DFT results

| crystal | space group | case | theory | remark | result | experimental value |
|---|---|---|---|---|---|---|
| tetragonal ordered GaP0.5As0.5 | P-4m2, tetragonal | - | GFN1-xTB (tight binding) | - | bulk elastic modulus 63 GPa | - |
| trigonal Mo1 S1 Se3 W1 | P3m1, trigonal | uniaxial [11-20] strain of +1% | GFN1-xTB (tight binding) | - | mean atomic volume 18.9 Å^3/atom | - |
| SiGe3 | P-4m2 | - | GFN1-xTB (tight binding) | - | mean atomic volume 23.7 Å^3/atom | - |
| CuAu-I-type MnPt | - | - | r2SCAN meta-GGA | not the ground state | average DOS within approximately ±0.2 eV of the Fermi level 0.231 states/eV per atom; mean Fermi speed 10.29 10⁵ m/s; spin polarization near E_F -5.16 %; maximum site-projected spin moment 4.110 μ_B | ordered moment = 4.3 μB (for Mn, neutron diffraction) |